DFT results

Q: What does HSE06 hybrid DFT give for the point defect Ga_B (site 1 of 3) in orthorhombic B4Mo2NbV (Amm2) (1 in 12)?
A: The density of states within about 0.4 eV of the Fermi energy is 0.340 states/eV per atom.

Q: What does r²SCAN+SOC give for tetragonal MoRu2Si(110) (P4/mmm) (6.0 Å film)?
A: The theoretical band gap is 0.00 eV.

Q: What does PBEsol+D3 give for the (001) surface of Li2AuSn2 (I41/amd) (9.8 Å film) (remark: doubtful: it includes the strain energy of another functional's geometry)?
A: The surface energy is 1.29 J m⁻².

Q: What does DFT-LDA give for the point defect Ga_B (site 1 of 3) in hP12-tungsten diboride (P63/mmc) (12.5% Ga)?
A: The density of states within about 0.4 eV of the Fermi energy is 0.369 states/eV per atom.

Task: estimate the r²SCAN+rVV10 result for hexagonal MgNiSc (P-62m).
Answer: density of states within about 0.2 eV of the Fermi energy 0.861 states/eV per atom

Task: estimate the HLE17 result for tetragonal CdF2 (cadmium fluoride) (P42/mnm).
Answer: theoretical largest energy gap near the Fermi level 4.980 eV and theoretical energy separation between the highest filled and lowest empty states 4.980 eV
Experiment gives CdF2 (Fm-3m) a band gap of 8.0 eV (approximate value).

Task: estimate the HSE06 hybrid DFT result for monoclinic HfSe2SnTe2(100) (C2/m) (6.2 Å film).
Answer: theoretical band gap 0.00 eV

Task: estimate the HSE06 hybrid DFT result for tetragonal Ba2MgPd4Sb3 (P-4m2).
Answer: density of states within about 0.4 eV of the Fermi energy 0.353 states/eV per atom

Q: What does DFT (PBEsol) give for tetragonal Mo2PtTi3(110) (P4/mmm) (6.7 Å film)?
A: The density of states within about 0.2 eV of the Fermi energy is 1.264 states/eV per atom.

Q: What does r²SCAN+D3(BJ)+SOC give for the point defect S_Hg^0 (site 2 of 2) in monoclinic ordered Hg0.25Zn0.75S (Pm) (32-atom cell)?
A: The theoretical largest energy gap near the Fermi level is 0.629 eV and the theoretical energy separation between the highest filled and lowest empty states is 0.629 eV.

Task: estimate the r2SCAN meta-GGA result for tetragonal MgNiRh2(100) (I-4m2) (7.5 Å film).
Answer: density of states within about 0.2 eV of the Fermi energy 1.170 states/eV per atom

Q: What does HSE06 hybrid DFT give for trigonal Co3Fe2Pd3(11-20) (P3m1) (6.6 Å film)?
A: The electron work function is 4.20 eV.

Q: What does PBEsol+DMFT give for monoclinic Fe2La2NP2(110) (C2/m) (3.5 Å film)?
A: The max. long-lived d moment (PM state) is 0.894 μB, the maximum equal-time d-shell moment is 1.971 μB and the QP mass enhancement is 1.759.

Q: What does r²SCAN+D3(BJ) give for B at the Cu position in roquesite (CuInS$_2$) (1 in 8) (remark: doubtful)?
A: The ΔE_sub is 2.91 eV.

Q: What does DFT (PBEsol) give for tetragonal Ir5MoTi4(101) (P4/mmm) (8.5 Å film)?
A: The density of states within about 0.2 eV of the Fermi energy is 0.964 states/eV per atom.

Q: What does DFT-LDA give for monoclinic Br4Cl2K2Nb (C2/m)?
A: The density of states within about 0.2 eV of the Fermi energy is 1.065 states/eV per atom.

Q: What does r2SCAN meta-GGA give for the point defect As_N (3-fold site) in h-ditungsten trinitride (1 in 24)?
A: The density of states within about 0.4 eV of the Fermi energy is 0.300 states/eV per atom.

Q: What does r2SCAN meta-GGA give for hexagonal TaZn3(0001) (P63/mmc) (11.1 Å film)?
A: The mean nearest-neighbor separation is 2.639 angstrom, the slab thickness between the outermost nuclei is 9.527 angstrom and the shortest interatomic contact is 2.596 angstrom.

Q: What does SG4 give for rock-salt strontium sulfide?
A: The average high-frequency dielectric constant is 4.812, the zero-frequency electronic refractive index (directional average) is 2.194 and the Δn (ne − no) is 0.000.
Experiment gives it an electronic permittivity of 4.4 (rock-salt) and a refractive index of 2.107 (at 589 nm, 298 K).

Task: estimate the r2SCAN meta-GGA result for the point defect In_Pd (site 1 of 3) in tetragonal Ca2Ge3Pd4Zn (P-4m2) (1 in 16).
Answer: unit-cell edge length a 4.261 angstrom, unit cell dimension c 10.40 angstrom, average bond length at the dopant site (4 nearest neighbors) 2.696 angstrom and relative variation of the volume per atom 1.006 %

Task: estimate the mBEEF result for the point defect Cl_O in rhombohedral ILaNa2O6 (R-3) (1 in 18).
Answer: theoretical energy separation between the highest filled and lowest empty states 0.569 eV

Task: estimate the HSE06+D3(BJ) result for Se substituting for Te in NbTeBr3 (P2/c) (1 in 8).
Answer: ΔE_sub -0.42 eV

Q: What does r2SCAN meta-GGA give for the point defect Sb_P (site 1 of 7) in monoclinic ordered Ga0.875Al0.125P0.875As0.125 (Cm) (1 in 14)?
A: The unit-cell edge length a is 25.61 angstrom, the b-axis lattice constant is 3.907 angstrom, the unit cell dimension c is 6.766 angstrom, the average bond length at the dopant site (4 nearest neighbors) is 2.545 angstrom and the relative variation of the volume per atom is 2.366 %.

Task: estimate the r2SCAN meta-GGA result for the (110) surface of VPdAu (I4mm) (13.6 Å film).
Answer: magnetic moment per atom 0.76 μ_B/atom

Q: What does r2SCAN meta-GGA give for a (11-20) thin film of PtTeY2 (about 10 Å thick (on the ordered crystal's own axes), with Pd for the outermost Pt)?
A: The theoretical band gap is 0.00 eV.

Task: estimate the rVV10 result for the point defect Va_Ti^0 in rhombohedral P2S6Ti (R3) (36-atom cell) (remark: doubtful: the moment doesn't fit the electron count, so bands are partly filled on this k-mesh).
Answer: total spin moment per cell 3.509 μB and largest local spin magnetic moment μ_spin 0.213 μB

Q: What does r²SCAN-L give for MgCoAs (Pnma)?
A: The density of states within about 0.4 eV of the Fermi energy is 0.620 states/eV per atom.

Q: What does r²SCAN+SOC give for Cd substituting for In (site 1 of 2) in Ag2In (P-62m) (1 in 9) (remark: doubtful: it includes the strain energy of another functional's geometry)?
A: The ΔE_sub is -0.25 eV.

Task: estimate the r2SCAN meta-GGA result for orthorhombic ordered ScCu2Al2.5Ga0.5 (Cmmm).
Answer: density of states within about 0.4 eV of the Fermi energy 0.279 states/eV per atom and mixing energy relative to ScCu2Al3 and ScCu2Ga3 in the P6/mmm structure -7.258 meV per atom

Q: What does TPSS give for a 2D form of S4Se2Sn3?
A: The VBM depth below vacuum is 6.57 eV.

Q: What does HSE06 hybrid DFT give for the (100) surface of HgZn4STe4 (Imm2) (6.4 Å film)?
A: The theoretical band gap is 2.40 eV.

Q: What does r2SCAN meta-GGA give for chalcopyrite copper indium diselenide (I-42d)?
A: The unit-cell edge length a is 5.809 angstrom and the unit cell dimension c is 11.66 angstrom.
When CuInSe2 (I-42d) is measured, a = 5.79, c = 11.62 Å (chalcopyrite).